Simulation summary

formula	symmetry	case	functional	remark	electronic density of states near the Fermi level (within about 0.4 eV) [states/eV per atom]
Cu2Os2LaC	P4/mmm	-	MS1	-	0.691
OsZrAs	P31m	-	LDA	doubtful: the cell's symmetry or starting geometry may have kept it from a lower structure	0.495
TiZrSe3Te	P3m1	Te_Ti (q = 0) center, 54-atom supercell	HISS	-	0.092
Bi2ZnSr	I4/mmm	C_i (q = 0) center, 32-atom supercell	r2SCAN	-	0.236